Simulation summary

## cubic indium oxide, Zn dopant on an In site neighboring a Si dopant on an In site, charge +1, spin 1/2, on the In site with 6 O at a mean 2.19 Å and the In site with 6 O at a mean 2.19 Å, about C1 symmetry, nucleus: Zn with 5 O at 2.03 to 2.21 Å, part of the defect, 4.54 Å from the atom with the most spin
HSE06 results
remark: a lower, rearranged state exists; the isotropic part lacks core polarization
principal component of A(⁶⁷Zn) with the smallest absolute value: -0.45 MHz
⁶⁷Zn principal hyperfine coupling constant (intermediate in magnitude): -0.74 MHz
⁶⁷Zn HFC tensor eigenvalue of greatest magnitude: -0.81 MHz

## cassiterite (tin dioxide), Zn dopant on a Sn site, charge +2, spin 2, about C2v symmetry, nucleus: Zn with 4 O at 1.93 to 2.08 Å, part of the defect, 2.33 Å from the atom with the most spin
HSE06 results
remark: a lower, rearranged state exists; the isotropic part lacks core polarization
principal component of A(⁶⁷Zn) with the smallest absolute value: -7.58 MHz
⁶⁷Zn principal hyperfine coupling constant (intermediate in magnitude): -9.77 MHz
⁶⁷Zn HFC tensor eigenvalue of greatest magnitude: -9.89 MHz